{"compound": "Al3 La1 Ni1", "space_group": "#107", "method": "GGA-PBEsol", "average volume per atom [Å³ per atom]": 19}
{"compound": "Bi1 Li1 O6 Sc2", "space_group": "#146", "method": "MACE-MPA-0+D3(BJ) (machine-learned potential)", "bulk modulus K [GPa]": 115}
{"compound": "Cu2CdGeS2Se2", "space_group": "Fmm2", "system": "-3.6% biaxial strain in the (001) plane, other dimensions held", "method": "CAM-B3LYP", "computed direct band gap [eV]": 4.143, "strain energy per atom [meV per atom]": 28.98, "⟨σ_∥⟩ (tension positive) [GPa]": -6.377}
{"compound": "Cd1 Li1 P1 Te4", "space_group": "#82", "system": "-2.4% strain applied along the [110] axis", "method": "HSE12", "frequency of the lowest Γ-point optical mode (negative values denote imaginary frequencies) [cm-1]": 28.29}
{"compound": "Cd1 Pb2 S2 Se1", "space_group": "#156", "method": "PET-MAD-S 1.6 (machine-learned potential)", "remark": "without LO-TO splitting", "highest Γ-point phonon frequency [cm-1]": 236}
{"compound": "Ba1 P1 Ru1", "space_group": "#129", "method": "GGA-PBEsol", "C33 [GPa]": 32.24, "C44 [GPa]": 5.20, "polarization-averaged intraband plasma energy [eV]": 2.512, "ħω_p,ab [eV]": 2.676, "intraband plasma energy for polarisation parallel to the c axis [eV]": 2.146, "direction-averaged ρλ [10⁻¹⁶ Ω m²]": 24.84}
{"compound": "Be1 Mg3 N2 O1", "space_group": "#123", "method": "PET-OMAD-S (machine-learned potential)", "bulk modulus K [GPa]": 131}
{"compound": "Zn5Se3Te2", "space_group": "Imm2", "method": "r²SCAN", "computed direct band gap [eV]": 1.549}
{"compound": "Cd5HgSTe5", "space_group": "P3m1", "method": "GGA-PBEsol", "remark": "without LO-TO splitting", "highest Γ-point phonon frequency [cm-1]": 265}
{"compound": "Al3 As2 In4 Sb5", "space_group": "#160", "method": "r2SCAN+rVV10", "average volume per atom [Å³ per atom]": 30}
{"compound": "Ni2 Si2 Zr1", "space_group": "#139", "system": "biaxially strained by -2.25% in the (110) plane, cell otherwise fixed", "method": "HSE", "remark": "without LO-TO splitting", "highest Γ-point phonon frequency [cm-1]": 533}
{"compound": "Ca2 O5 Sc2", "space_group": "#123", "method": "SCAN+rVV10", "ΔE_f [eV per atom]": -3.5}